Computed values

Crystal  Case  Theory  Remark  Electromechanical coupling coefficient k_t² [%]
wurtzite GaN with Zn on 4.17% of the cation sites and O on 4.17% of the anion sites  stress-free, one quasi-random Ga46Zn2N46O2 cell  DFT (LDA)  not checked against measurements  1.8
wurtzite AlN with Mg on 16.7% of the cation sites and Ti on 16.7% of the cation sites  (0001) film at -1% biaxial strain, one quasi-random Al32Mg8Ti8N48 cell  DFT (LDA)  the same calculation in r2SCAN+rVV10 missed its lab check  9.9